DFT-PBEsol predicts that LiGeBO4 (I-4) has a ρ of 3.65 g/cm³. DFT-r2SCAN predicts that BeCu2SiSe4 (I-42m) has a ρ of 5.06 g/cm³, a ΔE vs. competing phases of 37 meV/atom and an E_coh of 3.77 eV atom⁻¹. DFT-r2SCAN gives Sr8Fe2As2O7 (R-3m) a ρ of 5.21 g/cm³, a ΔE vs. competing phases of 63 meV/atom, an E_coh of 4.89 eV atom⁻¹ and a density of states at the Fermi energy of 0.12 per eV per atom. DFT-r2SCAN predicts that Ti4H5 (R-3m) has a ρ of 4.01 g/cm³, a ΔE vs. competing phases of 35 meV/atom, an E_coh of 3.81 eV atom⁻¹ and a density of states at the Fermi energy of 0.67 per eV per atom. In experiments on HgSe (F-43m), the cohesive energy is 344 kJ/mol (heats of formation). In experiments on HgSe (sphalerite, F-43m), the density is 8.239 g/cm³ (298 K, X-ray density). DFT-PBE gives rock-salt HgSe a ρ of 9.54 g/cm³, a ΔE vs. competing phases of 159 meV/atom, an E_coh of 1.45 eV atom⁻¹ and a density of states at the Fermi energy of 0.65 per eV per atom. r2SCAN+rVV10 gives Ba3SiO (Pnma) a ρ of 4.99 g/cm³, a ΔE vs. competing phases of -32 meV/atom and an E_coh of 4.32 eV atom⁻¹. DFT-PBE gives Ti4As3 (I-43d) a ρ of 6.08 g/cm³, a ΔE vs. competing phases of 20 meV/atom, an E_coh of 5.19 eV atom⁻¹ and a density of states at the Fermi energy of 0.88 per eV per atom. DFT-r2SCAN predicts that RbPF6 (Pa-3) has a ρ of 3.26 g/cm³, a ΔE vs. competing phases of -213 meV/atom and an E_coh of 4.20 eV atom⁻¹. DFT-r2SCAN gives Pt3La4Ge4 (C2/m) a ρ of 9.45 g/cm³, an E_coh of 5.47 eV atom⁻¹ and a density of states at the Fermi energy of 0.457 per eV per atom. DFT-PBE predicts that Ca2N (R-3m) has a ρ of 2.17 g/cm³, a ΔE vs. competing phases of -75 meV/atom, an E_coh of 3.78 eV atom⁻¹ and a density of states at the Fermi energy of 0.30 per eV per atom. DFT-r2SCAN predicts that KInTe2 (I4/mcm) has a ρ of 4.82 g/cm³, a ΔE vs. competing phases of -80 meV/atom and an E_coh of 2.84 eV atom⁻¹. DFT-r2SCAN gives NiHfSi (P-62m) a ρ of 10.16 g/cm³, a ΔE vs. competing phases of 74 meV/atom, an E_coh of 6.07 eV atom⁻¹ and a density of states at the Fermi energy of 0.46 per eV per atom. DFT-r2SCAN predicts that Rh2MnZr (Fm-3m) (NM calculation) has a ρ of 9.70 g/cm³, an E_coh of 4.91 eV atom⁻¹ and a density of states at the Fermi energy of 3.04 per eV per atom. DFT-PBE predicts that CoV2B6 (P6/mmm) has a ρ of 5.37 g/cm³, a ΔE vs. competing phases of 141 meV/atom, an E_coh of 6.37 eV atom⁻¹ and a density of states at the Fermi energy of 0.61 per eV per atom. DFT-PBE predicts that GaPdLi2 (F-43m) has a ρ of 5.56 g/cm³, an E_coh of 2.93 eV atom⁻¹ and a density of states at the Fermi energy of 0.37 per eV per atom. DFT-r2SCAN predicts that Fe2Cs13O5 (P2) has a ρ of 2.60 g/cm³, a ΔE vs. competing phases of 34 meV/atom, an E_coh of 2.50 eV atom⁻¹ and a density of states at the Fermi energy of 0.30 per eV per atom.